- KAuSeO₆ in P312, trigonal: DFT-LDA (remark: doubtful) mean electron effective mass 2.85 m_e
- CaFe₂Se₄ in Fd3̄m, cubic: DFT (PBE) (remark: not the ground state) net magnetic moment 0.29 μB/atom